First-principles data

With DFT-LDA, we obtain for B6N5P (P-62m, #189) a calculated E_g^dir of 0.895 eV.
With GGA-PBE, we obtain for ordered Zn0.5Cd0.5Te (R3m, #160) (+2.25% (0001) biaxial strain) a calculated E_g^dir of 0.607 eV.
With r²SCAN, we obtain for ordered Si0.875Ge0.125 (P-43m, #215) a calculated E_g^dir of 0.590 eV.
Calculations on Ca3CdO4 (Cmmm) (-1.5% uniaxial strain along [100], other dimensions held) with GGA-PBE yield a calculated E_g^dir of 3.009 eV.